First-principles data

Within rev-vdW-DF2, an ordered monolayer of the amine C6H7N (R-NH2 → RNH2*, R = phenyl) on unmodified rhodium (111) (4.6 molecules per square nanometre, with 2 in the computational cell) (remark: not every molecule is bonded to the surface) is found to have an average number of bonds formed with the substrate of 0.5 per molecule and an adsorbate nitrogen to surface rhodium bond length of 2.15 Å.

Within r2SCAN + transition-state theory with a kT/h prefactor, an N vacancy near the interface of SiO2 on polar Al0.25Ga0.75N surfaces (0.7 Å into the Al0.25Ga0.75N from interface 2, the N face, (000-1), of Al0.25Ga0.75N against SiO2, total charge +2, reaction: H in the N vacancy → the vacancy + H on a nearby anion) (remark: one path at one site in one model; may include a change elsewhere in the stack; not checked against measurements) is found to have a common logarithm of the forward rate coefficient in s⁻¹, with zero-point correction, at 125 °C of -6.9 and a common logarithm of the forward rate coefficient in s⁻¹, with zero-point correction, at 400 °C of 1.4.